Calculated properties

Task: estimate the rev-vdW-DF2 result for HfTiTe2 in P-62m (remark: doubtful: it includes the strain energy of another functional's geometry).
Answer: formation enthalpy -0.6 eV/atom

Q: What does HSE06 give for CoZr6Si2 in P31m?
A: The electronic density of states near the Fermi level (within about 0.4 eV) is 0.824 states/eV per atom.

Task: estimate the HSE12s result for a (001) slab of Sc2YTe4 (thickness ≈ 13 Å, indices referred to the ordered cell, S substituted for the outermost Te).
Answer: workfunction 4.4 eV

Q: What does r2SCAN+rVV10 give for the (100) surface of Ru2AlP in Cmcm (4.6 Å film)?
A: The theoretical band gap is 0.0 eV.

Task: estimate the r2SCAN result for a (010) slab of SnPbSSe in Cm (8.5 Å thick film).
Answer: ionization energy 5.3 eV

Task: estimate the HISS result for the (10-10) surface of Zn2Al7 in P-31m (8.5 Å film).
Answer: theoretical band gap 0.0 eV

Q: What does HSE06+BSE give for SbH4Br in P4/nmm?
A: The 589 nm refractive index with excitonic contributions included is 2.338.

Q: What does WC give for the (001) surface of NbPt6Ni2 in C2/m (11.5 Å film)?
A: The electronic density of states near the Fermi level (within about 0.2 eV) is 1.161 states/eV per atom.

Q: What does HSE06 give for PtGeTe in P2_13?
A: The theoretical widest gap in the density of states around EF is 0.501 eV and the theoretical HOMO-LUMO energy gap ΔEHL is 0.501 eV.

Task: estimate the HSE06 result for Cu3Pd5Sn3 in Cm (remark: doubtful: the cell and its end members may not have kept one structure).
Answer: alloy formation enthalpy from the C2/m parent compounds Pd8Sn3 and Cu8Sn3 -66.23 meV atom⁻¹

Q: What does PBEsol+DMFT give for Cu3NiCo3 in Fmm2?
A: The long-time d-shell moment in the paramagnet (maximum over sites) is 1.093 Bohr magnetons, the largest instantaneous d-electron local moment is 1.665 Bohr magnetons and the m*/m_band is 2.561.

Q: What does mBEEF give for a (11-20) slab of TlKCl2 in R3m (10.8 Å thick film)?
A: The ionization energy is 6.1 eV.